Simulation summary

O vacancy near the interface of SiO2 on Si0.75Ge0.25(001) at the in-plane lattice constant of Si, 0.2 Å into the Si0.75Ge0.25 from interface 2, at a site bonded to 2 Si by HISS (remark: one site in one model; shallow levels aren't counted) -> stable charge across the gap of Si0.75Ge0.25 0.00 e
Si dangling bond (backed by two Ge and one O) with added OH near the interface of HfO2/SiO2 on Si0.75Ge0.25(001) strained to Si, 0.4 Å into the Si0.75Ge0.25 from interface 4, the lower (001) face of Si0.75Ge0.25 against SiO2 by HSE06 (remark: one site in one model; shallow levels aren't counted; a lower structure may be missing) -> stable charge across the gap of Si0.75Ge0.25 0.00 e